| Crystal | Space group | Method | Remark | Energy of mixing from RbH and CsH in the Fm-3m structure [meV/atom] |
|---|---|---|---|---|
| ordered Cs0.25Rb0.75H | Pm-3m, No. 221 | SCAN | doubtful: it includes the strain energy of another functional's geometry | 10.87 |
| ordered Cs0.5Rb0.5H | P4/mmm, No. 123 | r2SCAN | - | 13.03 |